Simulation summary

CaCo$_3$Ru$_3$P$_4$ (P-6m2), (20-21) surface plane by PET-MAD → N$_2$ dissociation TS energy from a machine-learning potential on structures it optimized 0.33 eV, E$_{ads}$(N$_2$, molecular) (MLIP energies and geometries) -1.15 eV, machine-learned force field (MLFF) energy of side-by-side N$_2$ dissociation products at MLFF-optimized geometries -0.62 eV
Co$_5$Ir$_3$P$_4$ (P-42m), (001) surface plane by PET-MAD → N$_2$ dissociation TS energy from a machine-learning potential on structures it optimized 2.11 eV, E$_{ads}$(N$_2$, molecular) (MLIP energies and geometries) -0.80 eV, machine-learned force field (MLFF) energy of side-by-side N$_2$ dissociation products at MLFF-optimized geometries -0.15 eV